{"formula": "LaAgInGa2", "sg": "Imm2", "xc": "r²SCAN", "density [g/cm3]": 7.484, "cell parameter a [Å]": 4.366, "b [Å]": 4.428, "avg. NN distance at the Ag site (5 neighbors) [Å]": 2.662}
{"formula": "Ta2W3IrAl2", "sg": "P4mm", "xc": "r²SCAN", "density [g/cm3]": 15.16, "⟨dNN⟩ [Å]": 2.730, "cell parameter a [Å]": 3.294, "unit-cell edge length c [Å]": 11.71, "avg. NN distance at the W site (14 neighbors) [Å]": 2.929}